At the ωB97M-V/SMD//B3LYP-D4 with no outer waters level, [MoO3(C2H5O2)]⁻ dissolved in water (tetrahedral, singlet, ligand bound by 1 alcohol O, protonated at alcohol O; ligand, in any protonation state: ethylene glycol) shows a Wiberg bond order from Mo to the ligand's alcohol O of 0.76, a smallest Mo–O(oxo) WBI of 1.43 and a highest WBI among the Mo–oxo bonds of 1.49.